DFT results

Compound & Symmetry & Functional & Bulk elastic modulus [GPa] \\
\hline
monoclinic Sn3InPt2Ca2 & Cm & r2SCAN & 73 \\